YPt5Te (space group P4/mmm) by PBEsol → E_f -0.59 eV per atom